Simulation summary

According to HSE06 ΔSCF on r2SCAN+rVV10 geometries, a Ta atom (in C12H29N3Ta; bonded to 3 N, and to O of the surface) of reacted Ta(NtBu)(NEt2)3 (split into C12H29N3Ta (on O and Zr) and C4H10N (on Zr)) on bare m-ZrO2(-111) surface (θ = 0.56 nm⁻²) (remark: not checked against measurements; other products may be lower; less sure for a transition metal in a compound) has a core-level Ta 4f7/2 binding-energy shift (relative to Ta bonded to 4 N in gaseous Ta(NtBu)(NEt2)3) of 1.23 eV.
At the PBEsol ΔSCF on r2SCAN+rVV10 geometries level, a surface Ta atom (bonded to 5 N, and to C of the adsorbate; 0.5 Å below the adsorbate-free surface's top heavy atom; one of 2 alike) beside intact adsorbed C2H4 on bare cubic TaN(100), distorted (coverage 0.65 per nm²) (remark: its lab check passed, but had no case like this; the thin slab distorts; the surface is metastable, as it has a lower form; the slab is probably too thin, so it may be 0.4 eV off) shows a Ta 4f7/2 BE shift from the substrate signal of -0.45 eV.
At the HSE06 ΔSCF on r2SCAN+rVV10 geometries level, a surface Ta atom (bonded to 5 O, and to N of the adsorbate; 3.8 Å below the adsorbate-free surface's top heavy atom) beside intact adsorbed aniline on amorphous Ta2O5 with 4.7 OH per nm² (coverage 0.79 per nm²) (remark: its lab check passed, but had no case like this; one small patch, and a learned potential made the glass; the surface is metastable, as it has a lower form; less sure for a transition metal in a compound) shows a Ta 4f7/2 BE shift from the substrate signal of -0.34 eV.
According to PBEsol ΔSCF on r2SCAN+rVV10 geometries, a Ta atom (in C16H40N4Ta, which has no bond to the surface; bonded to 4 N) of reacted Ta(NtBu)(NEt2)3 (turned into C16H40N4Ta (with H from the slab, with no bond to the surface)) on β-Si3N4(0001) surface with 6.0 OH and 6.0 NH groups per nm² (θ = 0.67 nm⁻²) (remark: not checked against measurements; the surface is metastable, as it has a lower form; other products may be lower; less sure for a transition metal in a compound) has a core-level Ta 4f7/2 binding-energy shift (relative to Ta bonded to 4 N in gaseous Ta(NtBu)(NEt2)3) of 1.28 eV.